Calculated properties

At the PBE level, Pt6CuAl (P4/mmm) (remark: doubtful: it includes the strain energy of another functional's geometry) shows a formation energy of -0.36 eV per atom.

According to PET-OMat-S (machine-learned potential), Zr2TiN3 (C2/m) (C2/m order with 50% unlike pairs) has a formation energy of -1.76 eV per atom.

At the PBE level, an ultrathin sheet of InSe (+1.6% uniaxial strain in its plane, at right angles to a shortest lattice vector, other dimensions held) shows a ⟨dNN⟩ of 2.689 Å, a distance between the outermost atomic planes of 5.341 Å, a shortest Se–neighbor distance in the first coordination shell of 2.689 Å and a longest Se–neighbour distance in the first coordination sphere of 2.697 Å.

At the PBE level, ordered Sc0.5In0.5N (P4/mmm) shows a minimum optical phonon frequency ω_min at the Γ point (imaginary modes negative) of 138.5 cm⁻¹.